{"compound": "Ni₆GeSi", "space_group": "P4/mmm", "method": "r2SCAN meta-GGA", "reflectivity at 450 nm [%]": 52, "reflectivity at 550 nm [%]": 60, "reflectivity at 633 nm [%]": 63, "reflectivity at 650 nm [%]": 64}
{"compound": "Ca2Pd3P", "space_group": "R-3m", "method": "r2SCAN meta-GGA", "reflectivity at 450 nm [%]": 52, "reflectivity at 550 nm [%]": 53, "reflectivity at 633 nm [%]": 53, "reflectivity at 650 nm [%]": 56}
{"compound": "Hf4NiIr3", "space_group": "I4/mmm", "method": "r2SCAN meta-GGA", "reflectivity at 450 nm [%]": 36, "reflectivity at 550 nm [%]": 43, "reflectivity at 633 nm [%]": 51, "reflectivity at 650 nm [%]": 53}
{"compound": "YNiGa₂", "space_group": "Cmcm", "method": "r2SCAN meta-GGA", "reflectivity at 450 nm [%]": 47, "reflectivity at 550 nm [%]": 50, "reflectivity at 633 nm [%]": 60, "reflectivity at 650 nm [%]": 60}
{"compound": "La₃NiIr₂Zn₃", "space_group": "P6̄2m", "method": "r2SCAN meta-GGA", "reflectivity at 450 nm [%]": 57, "reflectivity at 550 nm [%]": 57, "reflectivity at 633 nm [%]": 58, "reflectivity at 650 nm [%]": 58}
{"compound": "Ta4GeSi", "space_group": "P4/mcc", "method": "r2SCAN meta-GGA", "reflectivity at 450 nm [%]": 51, "reflectivity at 550 nm [%]": 51, "reflectivity at 633 nm [%]": 50, "reflectivity at 650 nm [%]": 50}
{"compound": "Ca₃CuIn₃Si₂", "space_group": "P6̄2m", "method": "r2SCAN meta-GGA", "reflectivity at 450 nm [%]": 55, "reflectivity at 550 nm [%]": 62, "reflectivity at 633 nm [%]": 58, "reflectivity at 650 nm [%]": 56}
{"compound": "Sc₃Ta₂WC₆", "space_group": "C2/m", "method": "r2SCAN meta-GGA", "reflectivity at 450 nm [%]": 42, "reflectivity at 550 nm [%]": 45, "reflectivity at 633 nm [%]": 47, "reflectivity at 650 nm [%]": 47}
{"compound": "cubic ScB₁₂", "method": "r2SCAN meta-GGA", "reflectivity at 450 nm [%]": 38, "reflectivity at 550 nm [%]": 34, "reflectivity at 633 nm [%]": 31, "reflectivity at 650 nm [%]": 29}
{"compound": "Sr₂GaSbP", "space_group": "P2₁/m", "method": "r2SCAN+rVV10", "reflectivity at 450 nm [%]": 33, "reflectivity at 550 nm [%]": 30, "reflectivity at 633 nm [%]": 31, "reflectivity at 650 nm [%]": 32}
{"compound": "MnPd7P2", "space_group": "I4/mmm", "method": "r2SCAN meta-GGA", "reflectivity at 450 nm [%]": 52, "reflectivity at 550 nm [%]": 55, "reflectivity at 633 nm [%]": 57, "reflectivity at 650 nm [%]": 57}
{"compound": "MgNiIr₂", "space_group": "C2/m", "method": "r2SCAN meta-GGA", "reflectivity at 450 nm [%]": 57, "reflectivity at 550 nm [%]": 61, "reflectivity at 633 nm [%]": 64, "reflectivity at 650 nm [%]": 65}
{"compound": "V₂NiSi", "space_group": "P4/mmm", "method": "r2SCAN meta-GGA", "reflectivity at 450 nm [%]": 51, "reflectivity at 550 nm [%]": 53, "reflectivity at 633 nm [%]": 58, "reflectivity at 650 nm [%]": 59}
{"compound": "Hf₂IrPd", "space_group": "C2/m", "method": "r2SCAN meta-GGA", "reflectivity at 450 nm [%]": 47, "reflectivity at 550 nm [%]": 51, "reflectivity at 633 nm [%]": 51, "reflectivity at 650 nm [%]": 51}
{"compound": "MgZrIrPt", "space_group": "F4̄3m", "method": "r2SCAN meta-GGA", "reflectivity at 450 nm [%]": 39, "reflectivity at 550 nm [%]": 38, "reflectivity at 633 nm [%]": 48, "reflectivity at 650 nm [%]": 52}
{"compound": "GaTa4Se8", "space_group": "F-43m", "method": "r2SCAN meta-GGA", "reflectivity at 450 nm [%]": 33, "reflectivity at 550 nm [%]": 34, "reflectivity at 633 nm [%]": 36, "reflectivity at 650 nm [%]": 38}
{"compound": "CaInSnBi", "space_group": "Pmmm", "method": "r2SCAN+rVV10", "reflectivity at 450 nm [%]": 72, "reflectivity at 550 nm [%]": 75, "reflectivity at 633 nm [%]": 75, "reflectivity at 650 nm [%]": 75}
{"compound": "NiIn2SnTe", "space_group": "P4/mmm", "method": "r2SCAN+rVV10", "reflectivity at 450 nm [%]": 61, "reflectivity at 550 nm [%]": 63, "reflectivity at 633 nm [%]": 61, "reflectivity at 650 nm [%]": 61}
{"compound": "BaTiSe₂S", "space_group": "P4/mmm", "method": "r2SCAN+rVV10", "reflectivity at 450 nm [%]": 41, "reflectivity at 550 nm [%]": 57, "reflectivity at 633 nm [%]": 57, "reflectivity at 650 nm [%]": 56}
{"compound": "Ca2Ag4Al3", "space_group": "Cmce", "method": "r2SCAN meta-GGA", "reflectivity at 450 nm [%]": 67, "reflectivity at 550 nm [%]": 73, "reflectivity at 633 nm [%]": 74, "reflectivity at 650 nm [%]": 74}
{"compound": "ScMn₂Ge₂", "space_group": "I4/mmm", "method": "r2SCAN meta-GGA", "reflectivity at 450 nm [%]": 47, "reflectivity at 550 nm [%]": 49, "reflectivity at 633 nm [%]": 46, "reflectivity at 650 nm [%]": 46}
{"compound": "SnBiSb", "space_group": "P3m1", "method": "r2SCAN+rVV10", "reflectivity at 450 nm [%]": 93, "reflectivity at 550 nm [%]": 93, "reflectivity at 633 nm [%]": 93, "reflectivity at 650 nm [%]": 93}
{"compound": "Hf₂PbC MAX phase", "method": "r2SCAN meta-GGA", "reflectivity at 450 nm [%]": 50, "reflectivity at 550 nm [%]": 48, "reflectivity at 633 nm [%]": 48, "reflectivity at 650 nm [%]": 48}
{"compound": "LaScSi", "space_group": "I4/mmm", "method": "r2SCAN meta-GGA", "reflectivity at 450 nm [%]": 44, "reflectivity at 550 nm [%]": 49, "reflectivity at 633 nm [%]": 48, "reflectivity at 650 nm [%]": 49}
{"compound": "Ti₃B₄", "space_group": "Immm", "method": "r2SCAN meta-GGA", "reflectivity at 450 nm [%]": 51, "reflectivity at 550 nm [%]": 47, "reflectivity at 633 nm [%]": 48, "reflectivity at 650 nm [%]": 47}
{"compound": "Ti₄CP₂N", "space_group": "P3̄m1", "method": "r2SCAN meta-GGA", "reflectivity at 450 nm [%]": 52, "reflectivity at 550 nm [%]": 51, "reflectivity at 633 nm [%]": 49, "reflectivity at 650 nm [%]": 49}
{"compound": "Pd₅SnSe", "space_group": "P4/mmm", "method": "r2SCAN meta-GGA", "reflectivity at 450 nm [%]": 55, "reflectivity at 550 nm [%]": 56, "reflectivity at 633 nm [%]": 61, "reflectivity at 650 nm [%]": 61}
{"compound": "CaMgRu₂Ge₂", "space_group": "P4mm", "method": "r2SCAN meta-GGA", "reflectivity at 450 nm [%]": 40, "reflectivity at 550 nm [%]": 46, "reflectivity at 633 nm [%]": 49, "reflectivity at 650 nm [%]": 49}
{"compound": "BaSbAs", "space_group": "Amm2", "method": "r2SCAN+rVV10", "reflectivity at 450 nm [%]": 38, "reflectivity at 550 nm [%]": 46, "reflectivity at 633 nm [%]": 50, "reflectivity at 650 nm [%]": 51}
{"compound": "Gd₂Pt", "space_group": "Pnma", "method": "r2SCAN meta-GGA", "reflectivity at 450 nm [%]": 40, "reflectivity at 550 nm [%]": 46, "reflectivity at 633 nm [%]": 53, "reflectivity at 650 nm [%]": 53}
{"compound": "La₃Pt₄In₂Ge₂", "space_group": "P3̄m1", "method": "r2SCAN meta-GGA", "reflectivity at 450 nm [%]": 41, "reflectivity at 550 nm [%]": 51, "reflectivity at 633 nm [%]": 54, "reflectivity at 650 nm [%]": 55}
{"compound": "Ca₃Cu₄Ga₄", "space_group": "I4̄3m", "method": "r2SCAN meta-GGA", "reflectivity at 450 nm [%]": 56, "reflectivity at 550 nm [%]": 60, "reflectivity at 633 nm [%]": 59, "reflectivity at 650 nm [%]": 60}